Computed values

* Ni₃Sn in P6₃/mmc, single-crystalline, (101̄0) top surface, in-plane current with I ⟂ [0001], specularity parameter p = 0 at all surfaces: r2SCAN + a Boltzmann size-effect model (remark: not checked against measurements; its bulk resistivity comes from a calculation that missed its lab check) thin-film resistivity at 295 K (5 nm thick) 29.9 μΩ cm, thin-film resistivity at 295 K (10 nm thick) 24.4 μΩ cm, thin-film resistivity at 295 K (20 nm thick) 20.9 μΩ cm
* two-atom system of uncharged Si and Pt in free space, stationary Pt atom bombarded by Si at the stated lab energy, classical treatment, repulsive wall only, lowest state found: scalar-relativistic r2SCAN (remark: not checked against measurements) nuclear stopping cross section (at 114 eV) 98.1 eV Å², nuclear stopping cross section (at 343 eV) 187 eV Å², nuclear stopping cross section (at 1144 eV) 329 eV Å², nuclear stopping cross section (at 3432 eV) 501 eV Å²
* Mo₂CoB₂ in Immm: GGA-PBEsol (remark: not checked against measurements) squared Drude plasma energy (along a) 16.7 eV², squared Drude plasma energy (along b) 21.5 eV², squared Drude plasma energy (along c) 13.4 eV²
* substitutional Rh on the Nb site in amorphous Ni₆₀Nb₄₀, site average: RPBE on r2SCAN geometries (remark: not checked against measurements; a learned potential made the glass; only 2 sites gave a value) substitution energy (against bulk Rh and bulk Nb) -0.32 eV
* gaseous SiF3⁻, singlet, anion of: silicon trifluoride: ωB97X-D3(BJ) zero-point energy 0.190 eV
* hydroxylated monoclinic ZrO2(-111), with 2.3 terminal OH, 2.3 bridging OH and 2.3 H2O per nm², etch step *Zr + *OH + HF(g) → *Zr-F + H2O(g) (HF turning OH into H2O), 1.33 nm² cell: HSE06-D3(BJ)//r2SCAN+rVV10 (remark: not checked against measurements; a better way to the gas may need less; no saddle was found; the barrier from the intact adsorbed state is unknown) overall barrier (largest rise from any state to a later one, desorption included) 1.10 eV
* a-InGaZnO (In:Ga:Zn = 2:1:2), In atom (bonded to 6 O at 2.11 to 2.30 Å), melt-quench model no. 3, without defects: HSE06 on r2SCAN geometries (remark: such values missed their lab check, which had only other elements; a learned potential made the glass) quadrupole coupling C_Q of ¹¹⁵In 202 MHz
* aqueous deprotonation reaction [Co(H₂O₂)(O₂)(H₂O)₄]⁺ → [Co(HO₂)(O₂)(H₂O)₄] + H⁺, ligand, in any protonation state: peroxide: PBE0-D3(BJ)/SMD//B3LYP-D4 with no outer waters and a literature proton hydration energy (remark: the same calculation in ωB97M-V/SMD missed its lab check; the method's mean absolute error on like measurements is 4.1 log units; a ligand is largely a radical, so the oxidation state is only formal) pKa at 25 °C 6.9
* ZrPtGe in Pnma, r2SCAN cell and atomic positions, with c > a > b: PBEsol + Boltzmann transport with a constant mean free path (remark: the same calculation in r2SCAN missed its lab check; its Fermi surface is small, so slight doping could change this greatly) ordinary weak-field Hall coefficient at 295 K (negative if electron-like) (field along a) -166 ×10⁻¹⁰ m³/C, ordinary weak-field Hall coefficient at 295 K (negative if electron-like) (field along b) 48.6 ×10⁻¹⁰ m³/C, ordinary weak-field Hall coefficient at 295 K (negative if electron-like) (field along c) 101 ×10⁻¹⁰ m³/C, ordinary weak-field Hall coefficient at 295 K (negative if electron-like) (averaged over directions) -5.29 ×10⁻¹⁰ m³/C
* indium zinc oxide (amorphous, 1 In per 3 Zn), Zn atom (bonded to 5 O; 3.42 Å from the defect) at an O vacancy holding two H (charge 0; as two H on metals; the missing O was bonded to 1 In and 3 Zn; nearest metals Zn at 1.9 Å, Zn at 2.1 Å, Zn at 2.2 Å, In at 2.3 Å and Zn at 3.0 Å): HSE06 on r2SCAN geometries (remark: such values missed their lab check; a learned potential made the glass) quadrupole coupling C_Q of ⁶⁷Zn 20.6 MHz
* diamond cubic Si in Fd-3m, interstitial Si, charge -1, spin 1/2, about C2v symmetry, nucleus: Si with 4 Si at 2.36 Å, 5.37 Å from the atom with the most spin, mean of 4 alike: HSE (remark: probably depends on the cell's size; sensitive to the k-mesh) net spin on the atom (in its Voronoi cell) 0.003 electrons, net s spin on the atom (in its PAW sphere) 0.001 electrons
* the gas-phase ligand exchange BCl3 + Al(C2H5)3 → BCl2CH2CH3 + Al(C2H5)2Cl: ωB97M-V//ωB97X-D3(BJ) Eckart tunneling factor at the highest transition state (100 °C) 1, Eckart tunneling factor at the highest transition state (200 °C) 1, Eckart tunneling factor at the highest transition state (300 °C) 1, Eckart tunneling factor at the highest transition state (400 °C) 1
* monoclinic (P21/c) ZrO2 with La on 6.25% of the cation sites and Nb on 6.25% of the cation sites, clamped to the polar phase's (001) plane at 0% biaxial strain, in its own lowest orientation, one quasi-random Zr28La2Nb2O64 cell: r²SCAN (remark: not checked against measurements) shortest edge of the pseudocubic cell 5.108 Å, middle edge of the pseudocubic cell 5.312 Å, longest edge of the pseudocubic cell 5.332 Å
* indium zinc oxide (amorphous, 1 In per 5 Zn), Zn atom (bonded to 4 O; 2.43 Å from the defect) at interstitial H (charge -1; as a hydroxyl; nearest metals Zn at 2.4 Å, Zn at 2.4 Å, Zn at 2.6 Å, Zn at 2.8 Å and Zn at 2.9 Å): r²SCAN (remark: not checked against measurements; a learned potential made the glass; it may ionize in a larger cell; metals trap two of the electrons, and in HSE06 such forms are almost never as stable as charge +1; includes a lasting rearrangement of the glass; without the cell's charged background, about 0.2 eV higher per unit of positive charge; with the core hole its sign may differ) initial-state Zn 1s binding-energy shift (relative to its element's mean in the defect-free film) -0.25 eV, initial-state Zn 1s binding-energy shift (relative to the same atom without the defect) -0.39 eV
* the gas-phase dissociative ionization e⁻ + Ru(dmbd)(CO)2 → Ru(dmbd)(CO)⁺ + CO + 2 e⁻, dmbd: 2,3-dimethylbutadiene: r2SCAN-D4//ωB97X-D3(BJ) (remark: not checked against measurements) thermochemical threshold energy at 0 K 8.94 eV
* amorphous In-Ga-Zn oxide (In:Ga:Zn = 2:2:1), In atom (with a share of the trapped electrons; neighbours O at 2.17, 2.18, 2.23, 2.27 and 2.60 Å; nearest metal Ga at 2.61 Å; 3.3 Å from the defect) at interstitial H (charge -1; as a hydroxyl; nearest metals Ga at 2.3 Å, In at 2.6 Å, In at 2.7 Å, Ga at 2.7 Å and In at 2.9 Å): r²SCAN (remark: not checked against measurements; a learned potential made the glass; the structure isn't a minimum in HSE06; metals trap two of the electrons, and in HSE06 such forms are almost never as stable as charge +1; without the cell's charged background, about 0.2 eV higher per unit of positive charge; with the core hole its sign may differ) initial-state In 1s binding-energy shift (relative to its element's mean in the defect-free film) -0.06 eV, initial-state In 1s binding-energy shift (relative to the same atom without the defect) 0.30 eV
* TiO₂:La,Li (rutile, 1 La_Ti + 1 Li_i in 8 f.u.), energetically preferred among sampled configurations, mechanically free, P1 structure: r2SCAN+rVV10 (remark: not checked against measurements; the rutile cell is partly reconstructed) mean bond length of Ti 1.916 Å, shortest bond of Ti 1.768 Å, effective coordination number of Ti 5, largest displacement of Ti from its ideal site 0.60 Å, mean bond length of La 2.389 Å, shortest bond of La 2.298 Å
* V_O–SH complex near the a-SiO₂/a-InGaZnO₄ interface (model 2), 0.5 Å into the a-InGaZnO₄ from interface 1: HSE (remark: one site in one model; includes a wider rearrangement of the stack; a lower structure may be missing; the passivant doesn't stay bonded at the defect; not checked against measurements) passivation reaction energy (negative if exothermic) exchanging atoms with orthorhombic S8 and H2 molecules (Fermi level at mid-gap of amorphous InGaZnO4) -1.34 eV, passivation reaction energy (negative if exothermic) from H2S, releasing 1/2 H2 (Fermi level at mid-gap of amorphous InGaZnO4) -0.91 eV
* hydroxylated m-HfO₂(1̄11) slab with 2.3 singly coordinated and 2.3 bridge-bonded OH groups per nm² of surface, C atom (bonded to 2 H and 2 C) of intact adsorbed EtCOOH, surface coverage 0.76 nm⁻²: r2SCAN+rVV10 (remark: at best metastable, as a reacted form is lower) bond length C-H 1.09 Å, shortest bond length C-C 1.50 Å, longest bond length C-C 1.53 Å, height above the adsorbate-free surface's top heavy atom 2.6 Å
* breaking of the Si-O bond in a cluster model of SiO₂, Si(OH)F₂-OSiH₃, on reaction with H₂SO₄ in the aqueous phase, reactants plus 3 explicit H2O, preformed etchant complex conc. 1 M, associative mechanism: ωB97M-V/C-PCM//B3LYP-D4 (remark: this method missed its lab check; in ωB97M-V/SMD it lies below a neighboring minimum, so is no barrier from that side) Gibbs energy of the second transition state relative to the separated reactants (H transfer, 25 °C) 62.7 kJ/mol
* beta-gallium oxide in C2/m, complex formed by a C-on-O substitution and an O vacancy defect (CO–VO), minimum-energy configuration at every charge state: HSE (remark: not checked against measurements) change in formation energy at a hydrostatic volume change of -1.5% (charge -2, Fermi level at the valence band top) 150 meV, change in formation energy at a hydrostatic volume change of +1.5% (charge -2, Fermi level at the valence band top) -162 meV, change in formation energy at -2% biaxial strain in the (001) plane (charge -2, Fermi level at the valence band top) 208 meV, change in formation energy at +2% biaxial strain in the (001) plane (charge -2, Fermi level at the valence band top) -454 meV, change in formation energy at -1% strain under uniaxial stress along [100] (charge -2, Fermi level at the valence band top) 104 meV, change in formation energy at +1% strain under uniaxial stress along [100] (charge -2, Fermi level at the valence band top) -112 meV
* bare Ru(0001), reaction RuO4 → RuO3* + O* at a full inhibitor layer of CF3COOH (bound by CF3COOH → C2O2F3* + ½ H2; 6.3 per nm²), 1.57 nm² cell, gas at 10 Pa: transition-state theory on optB88-vdW//r2SCAN+rVV10 (remark: not checked against measurements; from a constrained structure, not a true saddle; the inhibitors move aside, over an unknown barrier; the rate leaves out the wait in a deeper state, so may be far too fast; the top may be a constrained point on the way into the layer; with estimated vibrations) log10 of the net rate per site in s⁻¹, ignoring competing reactions (150 °C) -32.7, log10 of the net rate per site in s⁻¹, ignoring competing reactions (250 °C) -26.3, log10 of the net rate per site in s⁻¹, ignoring competing reactions (350 °C) -22.0
* clean Rh(111), surface Rh atom (bonded to 9 Rh, and to Ti of the adsorbate; level with the adsorbate-free surface's top heavy atom) beside intact adsorbed TiF4, surface coverage 1.01 nm⁻²: r2SCAN on r2SCAN+rVV10 geometries Bader charge of Rh (ground state) -0.31 e, Bader charge of Rh (with the core hole, counting its charge) -0.39 e
* diamond-cubic germanium, interstitial C (Cᵢ), at the measured lattice, charge +1, C2v symmetry, local vibrational mode: the highest of 2, mainly a stretch of Ge-C: r²SCAN harmonic wavenumber 753 cm-1, harmonic wavenumber (64-site cell, one k-point) 740 cm-1, harmonic wavenumber (¹³C in place of ¹²C at the defect's C) 727 cm-1
* two-atom system of uncharged Cl and Se in free space, lowest of the calculated electronic states: scalar-relativistic r2SCAN highest occupied orbital energy (0.2 Å apart) -4.11 eV, highest occupied orbital energy (0.25 Å apart) -4.70 eV, highest occupied orbital energy (0.3 Å apart) -4.56 eV, highest occupied orbital energy (0.35 Å apart) -4.70 eV, highest occupied orbital energy (0.4 Å apart) -3.66 eV, highest occupied orbital energy (0.45 Å apart) -2.83 eV
* interstitial Al in amorphous Cu₅₀Zr₅₀, relaxation started from the biggest holes in the network, averaged over sites: r²SCAN (remark: a learned potential made the glass) magnetic moment of Al (at rest) 0.0 μB, distance from Al to its nearest atom (at rest) 2.44 Å
* gas-phase reaction MoPhF5 → MoF5 + Ph: PBE0-D3(BJ) (remark: not checked against measurements) bond dissociation enthalpy at 298 K 138.0 kJ/mol, reaction entropy at 298 K and 1 bar 190 J/(mol K)
* gas-phase dissociation BMe2(NHMe) → BMe(NHMe) + CH3: r2SCAN-D4//ωB97X-D3(BJ) (remark: not checked against measurements) bond dissociation energy at 0 K 4.02 eV
* gaseous As(CF3)3, name: tris(trifluoromethyl)arsine: PBE0-D3(BJ)//ωB97X-D3(BJ) vertical ionization energy 11.15 eV, adiabatic ionization energy 10.24 eV
* wurtzite AlN in P63mc, interstitial C, charge +2, no free-carrier scattering, 1e20 defects/cm³: HSE06 (partly with r2SCAN force constants) + T-matrix and Boltzmann transport (remark: the same calculation in r2SCAN missed its lab check on dopants that give free carriers; the defect's scattering is probably a little low; from a small supercell, whose images affect the defect strongly; rough, as a distortion around the defect is nearly unstable) mean phonon-defect scattering rate from the force-constant change alone (2 THz) 6.3 ns⁻¹, mean phonon-defect scattering rate from the force-constant change alone (3 THz) 130 ns⁻¹, mean phonon-defect scattering rate from the force-constant change alone (4 THz) 120 ns⁻¹, mean phonon-defect scattering rate from the force-constant change alone (6 THz) 150 ns⁻¹, mean phonon-defect scattering rate from the force-constant change alone (8 THz) 150 ns⁻¹, mean phonon-defect scattering rate from the force-constant change alone (12 THz) 130 ns⁻¹
* PZT 50/50 (Pb₂ZrTiO₆) in R3m, Nb-on-Zr substitution (NbZr): HSE (remark: this method missed its lab check) highest stable charge 1 e
* Co/Si-terminated CoSi(100) with one Co atom 3.0 Å below the surface replaced by Mo: BEEF-vdW on rescaled rev-vdW-DF2 geometries (remark: the same calculation in rev-vdW-DF2 missed its lab check on pure metals; the clean slab may be magnetic) substitution energy (Mo taken from solid Mo, Co returned to ferromagnetic solid Co) 1.60 eV